Computed values

Formula & Symmetry & Method & Result \\
\hline
Cs3RbO4 & C2 & r²SCAN & crystallographic density D$_{x}$ 4.509 g/cm^3; mean nearest-neighbour distance 2.205 Å; lattice constant a 7.451 Å; lattice parameter b 7.619 Å; c-axis lattice parameter 7.120 Å; β (conventional cell) 92.70 ° \\
Ta$_{3}$NbW$_{2}$Mo$_{2}$ & I4mm & HSE & formation energy per atom -0.1 eV atom⁻¹ \\